DFT results

Formula, Symmetry, System, Theory, Remark, Ionization energy [eV], experiment
diamond cubic Si, Fd-3m, "(111) surface, 15.8 Å film, hydrogen-capped", HSE06, -, 5.11, -
ordered Cd0.5Zn0.5Se0.5Te0.5(11-20) slab, R3m, 15.3 Å thick layer, r²SCAN, -, 5.70, -
zinc-blende AlAs, F-43m, "(110) surface, 14.1 Å film", PBE+D3, -, 5.22, AlAs (F-43m): ionisation energy = 6 eV
hexagonal Li3P(11-20) slab, P63/mmc, 4.2 Å thick layer, PBE, -, 3.09, -
MoSeTe, P3m1, "sheet, 1 layer", LDA, doubtful, 5.59, -
ordered GaTe0.5Se0.5, P3m1, "two-dimensional crystal, 2 ML", LDA, -, 5.10, -
tetragonal HfO2(100) slab, -, 7.2 Å thick layer, PW91, -, 5.88, -
ordered GeTe0.75Se0.25, -, two-dimensional crystal, LAK, -, 4.10, -
indium bromide (InBr), -, two-dimensional crystal, BLYP, -, 5.09, -
ordered Cd0.5Hg0.5Br2, C2/m, "two-dimensional crystal, 2 ML", PBEsol+D3(BJ), -, 7.09, -
In2GaAl2As5, Cm, "(010) surface, 4.1 Å film", HSE06@PBE, -, 5.71, -
ordered PbSe0.8Te0.2(11-20) slab, R-3m, 4.4 Å thick layer, LDA, -, 5.06, -
Pb2SO, -, two-dimensional crystal, LAK, -, 4.29, -
Ba2YTaO6, Fm-3m, "(110) surface, 11.9 Å film", PBEsol, -, 5.27, -
SrLaGaO4, I4mm, "(100) surface, 3.8 Å film", PBEsol, -, 4.64, -
InGaPSb, P3m1, "(11-20) surface, 4.3 Å film", PBE, -, 5.23, -